Simulation summary

At the rev-vdW-DF2 level, solid Zr2(C6H15NSi)2(NMe2)4 (C6H15NSi has SMILES CC[Si]([N-2])(CC)CC) (molecular solid in P21/c, primitive cell of 2 formula units, assumed to pack like the corresponding titanium compound) shows a ⟨Zr–N⟩ of 2.070 Å, a mean Zr···Zr distance of bridged pairs of 3.089 Å, a shortest C···H contact between neighbouring molecules of 2.68 Å, an intermolecular d$_{min}$(H···H) of 2.15 Å and an intermolecular d$_{min}$(C···C) of 3.64 Å.